Computed values

PBEsol run on Ru5Ir [P4/mmm] finished: D(E) averaged from about 0.2 eV below to about 0.2 eV above EF = 0.977 states/eV per atom
HSE06 run on La2FeIr4Ge3 [P-4m2] (remark: not the ground state) finished: D(E) averaged from about 0.2 eV below to about 0.2 eV above EF = 0.447 states/eV per atom, near-EF spin polarization = -17.62 %, maximum local spin moment = 3.346 μ_B